First-principles data

amorphous InGaZnO4 (cooled at 270 K/ps), Ga atom (bonded to 4 O; 3.64 Å from the defect) at an O vacancy holding one H (charge +1; as H on metal; the missing O was bonded to 2 In and 2 Zn; nearest metals Zn at 1.7 Å, Zn at 2.0 Å, In at 2.1 Å, In at 3.0 Å and In at 3.5 Å) by r2SCAN (remark: such values missed their lab check; a learned potential made the glass) -> C_Q(⁷¹Ga) 10.5 MHz, asymmetry parameter η of the electric field gradient tensor 0.70
amorphous phase of In-Ga-Zn-O with 1:3:2 cation stoichiometry, Ga atom (bonded to 4 O at 1.82 to 1.86 Å) (the 3rd highest in coupling of 3 such), defect-free quenched configuration #7 by r2SCAN (remark: such values missed their lab check; a learned potential made the glass; the sign means little, as η is near 1) -> C_Q(⁷¹Ga) -14.2 MHz, asymmetry parameter η of the electric field gradient tensor 0.95
non-crystalline Ga-Zn oxide of metal composition Ga:Zn = 1:2, Ga atom (bonded to 4 O; 2.87 Å from the defect) at interstitial H (charge -1; as H on metal; nearest metals Ga at 1.6 Å, Zn at 1.8 Å, Zn at 2.8 Å, Ga at 2.9 Å and Ga at 2.9 Å) by LAK on r2SCAN geometries (remark: such values missed their lab check; a learned potential made the glass; usually not the lowest form at this charge) -> C_Q(⁷¹Ga) 19.6 MHz
amorphous phase of In-Ga-Zn-O with 1:2:1 cation stoichiometry, Ga atom (bonded to 4 O; 2.61 Å from the defect) at interstitial H (charge -1; as a hydroxyl; nearest metals Ga at 2.5 Å, Ga at 2.6 Å, Ga at 2.6 Å, In at 2.7 Å and Ga at 3.4 Å) by r2SCAN (remark: such values missed their lab check; a learned potential made the glass; metals trap two of the electrons, and in HSE06 such forms are almost never as stable as charge +1; includes a lasting rearrangement of the glass) -> C_Q(⁷¹Ga) 20.6 MHz, asymmetry parameter η of the electric field gradient tensor 0.65